Simulation summary

Substitutional La on the Sr site in cubic ordered Ba₀.₅Sr₀.₅Al₂ (F4̄3m) (1 in 4) was studied in SG4, where its substitution energy equals -0.81 eV.
Substitutional Co on the W site in alpha-WO₃ (P4/ncc) (1 in 8) was studied in HSE06 hybrid DFT (remark: doubtful: it includes the strain energy of another functional's geometry), where its substitution energy equals 9.39 eV.
Hg substituting for Ga (site 2 of 3) in MnGa (R-3m) (1 in 13) was studied in PET-OMat-S (machine-learned potential), where its substitution energy equals 1.19 eV.
Within OFR2, Sb substituting for Pb (next to 6 Te) in Pb7S2Te5 (P-1) (1 in 14) (remark: doubtful: it includes the strain energy of another functional's geometry) is found to have a substitution energy of 1.35 eV.
Within GGA-PBEsol, substitutional Li on the Na site (site 1 of 2) in monoclinic MnNa₂SiO₄ (Pc) (1 in 8) is found to have a substitution energy of -0.36 eV.
P substituting for As in β-As2Te3 (R-3m) (1 in 14) was studied in rVV10, where its substitution energy equals 0.43 eV.
Substitutional Au on the Pt site (12-fold site) in tetragonal Sn₂Pt₅ (P4/mmm) (1 in 20) was studied in SevenNet-0 (machine-learned potential), where its substitution energy equals 0.44 eV.
Substitutional Ga on the Ge site in tetragonal MnLaGe (P4/nmm) (1 in 8) was studied in r2SCAN meta-GGA, where its substitution energy equals 0.56 eV.
Within r2SCAN+D3(BJ)-ATM+SOC, Bi substituting for Pt (site 2 of 2) in ZrTa2Pt2Se10 (P3m1) (1 in 6) (remark: doubtful: it includes the strain energy of another functional's geometry) is found to have a substitution energy of 1.63 eV.
Within r2SCAN+rVV10, substitutional Ru on the Fe site in tetragonal Co₂FeMn (P4/mmm) (1 in 8) (remark: doubtful: it includes the strain energy of another functional's geometry) is found to have a substitution energy of 0.57 eV.
Substitutional Ti on the Ca site in brownmillerite Al₂Ca₂O₅ (1 in 8) was studied in GGA-PBEsol, where its substitution energy equals 3.14 eV.
Lu substituting for Sc in ScO2 (C2/m) (1 in 8) was studied in PET-OMat-S (machine-learned potential), where its substitution energy equals -0.46 eV.
Within LAK, Sn substituting for Sb in Sr2CdAsSb (Cmc21) (1 in 6) (remark: doubtful: it includes the strain energy of another functional's geometry) is found to have a substitution energy of 1.57 eV.
Within r2SCAN meta-GGA, substitutional Si on the Ga site in rhombohedral GaCr₃N (R3̄m) (1 in 7) is found to have a substitution energy of -0.28 eV.
Within r2SCAN+D3(BJ)-ATM, H substituting for O in delafossite CuAlO2 (R-3m) (1 in 14) is found to have a substitution energy of 6.36 eV.
Substitutional In on the Ga site (5-fold site) in orthorhombic Al₄Ga₃CuCa₂ (C222) (1 in 9) was studied in r2SCAN meta-GGA, where its substitution energy equals 0.56 eV.
Within r2SCAN+SOC, substitutional La on the Ba site in monoclinic Pt₈Ba₂As (Cm) (1 in 6) (remark: doubtful: it includes the strain energy of another functional's geometry) is found to have a substitution energy of -1.56 eV.
Substitutional Gd on the Sr site in tetragonal MoSrO₄ (1 in 4) was studied in SCAN+rVV10 (remark: doubtful: it includes the strain energy of another functional's geometry), where its substitution energy equals 0.16 eV.
Within GGA-PBEsol, Au substituting for Zn in ZnBF5 (C2/c) (1 in 4) is found to have a substitution energy of 4.92 eV.
Within BEEF-vdW, Li substituting for Ni in Rh2PtNi (P4/mmm) (1 in 8) (remark: doubtful: it includes the strain energy of another functional's geometry) is found to have a substitution energy of -0.65 eV.
Within r2SCAN+SOC, Sn substituting for Al in Sc3RhAl3Si2 (P-62m) (1 in 9) (remark: doubtful: it includes the strain energy of another functional's geometry) is found to have a substitution energy of 1.11 eV.
Substitutional Cl on the Te site (3-fold site) in monoclinic AsTe₂ (C2/m) (1 in 24) was studied in rSCAN (remark: doubtful: it includes the strain energy of another functional's geometry), where its substitution energy equals -1.15 eV.
Substitutional Ta on the Sc site (site 2 of 2) in orthorhombic In₃Sc₄Mg (Pmma) (1 in 16) was studied in r2SCAN+SOC, where its substitution energy equals 1.83 eV.
Within optB86b-vdW, substitutional Cd on the Mg site in cubic Pt₆Mg₂B (Fm3̄m) (1 in 8) (remark: doubtful: it includes the strain energy of another functional's geometry) is found to have a substitution energy of 1.48 eV.